DFT results

Formula; System; Theory; Hirshfeld charge of the rhodium atom in the product [e]
oxidative addition [Rh(Me-amd)(CO)] + GeH4 → [RhH(Me-amd)(GeH3)(CO)] in the gas phase; Me-amd: N,N'-dimethylacetamidinate; ωB97X-D3(BJ); 0.24
gas-phase reaction of Rh(CH2CHCH2)(CO)2 with Cl2 giving the oxidative-addition product Rh(CH2CHCH2)Cl2(CO)2; -; ωB97X-D3(BJ); 0.38